Computed values

SOGGA gives B1 ScS a DOS within ~0.2 eV of EF of 0.492 states/eV per atom and an average band velocity magnitude at EF of 7.734 10⁵ m/s.

GGA-PBEsol gives the silver lithium zinc telluride AgLiZnTe₂ (space group P3m1) (remark: doubtful) an average high-frequency dielectric constant of 11.42 and a mean long-wavelength refractive index of 3.379.

r²SCAN predicts that LiCu6Ge (space group P-6m2) has a density ρ of 8.032 g/cc, an average nearest-neighbor distance of 2.538 Å, an a of 5.113 Å, a c of 4.209 Å and a Li-site bond length averaged over the 12 nearest neighbours of 2.566 Å.

r²SCAN gives Sr₆Sb₂AsBr₃ (space group C2/m) a Sb–neighbour distance averaged over the 6 closest atoms of 3.232 Å and an As–neighbour distance averaged over the 6 closest atoms of 3.085 Å.

vdW-DF-C09 gives SrGe₂Br₆ (space group C2/m) a lowest zone-center optical phonon frequency (negative if imaginary) of 13.02 cm^-1.

r²SCAN predicts that LaCoGa₅ intermetallic (space group P4/mmm) (remark: without LO-TO splitting) has a top zone-centre optical mode of 233 cm^-1.

PET-OMat-S (machine-learned potential) predicts that the beryllium cadmium selenide BeCdSe₂ (space group Pmc2₁) (remark: without LO-TO splitting) has a top zone-centre optical mode of 504 cm^-1.

HSE predicts that rock salt InTe (remark: without LO-TO splitting) has a top zone-centre optical mode of 79 cm^-1.

LDA predicts that MoWGe4 (space group Cmmm) (at 9 GPa) has a DOS within ~0.2 eV of EF of 0.241 states/eV per atom.

PET-OMat-S (machine-learned potential) gives In₂Ga₂SbAs₃ (space group Cm) a formation energy from the elements of -0.22 eV/atom.

HSE gives the magnesium palladium arsenide MgPd₅As (space group P4/mmm) a lowest zone-center optical phonon frequency (negative if imaginary) of 87.35 cm^-1.

DD-RSH-CAM+SOC predicts that chalcopyrite BeCN₂ has a calculated energy gap of 6.12 eV.

GGA-PBEsol predicts that ordered ZnS₀.₇₅Se₀.₂₅ (space group R3m) has a volume of 20.0 Å³/atom.

PET-MAD-S 1.6 (machine-learned potential) gives Ta₃Ru intermetallic (space group P4/mmm) a formation energy from the elements of -0.24 eV/atom.

PET-OMat-S (machine-learned potential) gives IrRhCdAl intermetallic (space group F4̄3m) a lowest zone-center optical phonon frequency (negative if imaginary) of 144.6 cm^-1.

BEEF-vdW gives GeTa₃C₃Sn (space group Amm2) a calculated energy gap of 0.00 eV.

r2SCAN-L predicts that CuAuAgIn intermetallic (space group I4̄m2) (on the lattice of PdAuAgIn) has a DOS within ~0.2 eV of EF of 0.296 states/eV per atom and an average band velocity magnitude at EF of 12.57 10⁵ m/s.

HSE12s+SOC predicts that Cu3Al5 (space group P2/m) has a volume of 14.5 Å³/atom.

r²SCAN predicts that RbK2H2F (space group I4/mmm) has a formation energy from the elements of -1.15 eV/atom.

r²SCAN gives Rb₂CdF₂I₂ (space group I4/mmm) (-1.5% biaxial strain in the (001) plane) a low-frequency dielectric constant of 6.6.

PET-OMat-S (machine-learned potential) predicts that Al3PAsSb (space group C222) has a volume of 24.6 Å³/atom.

r2SCAN+D3(BJ) gives K2NaVO8 (space group I-42m) an average high-frequency dielectric constant of 2.911 and a mean long-wavelength refractive index of 1.706.

r²SCAN gives Li₃Zn intermetallic (space group P4/mmm) a density ρ of 2.069 g/cc, an average nearest-neighbor distance of 2.764 Å, an a of 2.962 Å, a c of 7.888 Å and a Li-site bond length averaged over the 12 nearest neighbours of 2.951 Å.

MACE-MPA-0 (machine-learned potential) predicts that CdAl₄P₄Se (space group R3m) has a volume of 22.1 Å³/atom.